Calculated properties

Crystal; Case; Method; Remark; Size of the quadrupole coupling C_Q of ¹⁷O (mean over the 3 sites where it's bonded to 1 In, 2 Ga and 1 Zn) [MHz]; Size of the quadrupole coupling C_Q of ¹⁷O (mean over the 3 sites where it's bonded to 1 In, 1 Ga and 1 Zn) [MHz]; Size of the quadrupole coupling C_Q of ¹⁷O (mean over the 3 sites where it's bonded to 1 In, 1 Ga and 2 Zn) [MHz]
non-crystalline InGaZnO4 formed by cooling at 3 kelvin per picosecond; O atom (of those within 4 Å) whose 1s level changes most at an O vacancy (charge +2); HSE06 on r2SCAN geometries; "such values missed their lab check; a learned potential made the glass; some sites aren't minima in HSE06; some sites include a lasting rearrangement of the glass"; 3.93; 4.53; 2.66